Simulation summary

1. Y2Si2O7 with an amorphous structure, reaction Si-O + NH3 → Si-NH2 + H-O of one molecule with one Si-O bond, single typical site, bond length 1.64 Å, target Si coordination: 4 O, leaving O coordination: 1 Si and 2 Y, angles to the bond at O: 121°, 128°: rev-vdW-DF2 on r2SCAN+rVV10 geometries (remark: barely checked against measurements; a learned potential made the glass; other bonds change too; probably about 0.2 eV too low, to judge by coupled cluster on molecules; the search is unsure in glasses with a metal; the highest of 4 saddles; the H passes by way of another atom; includes the molecule's move from another atom, where it may react more easily; a higher saddle may lie on the way) barrier height from the molecule's lowest-energy configuration adjacent to the bond 2.21 eV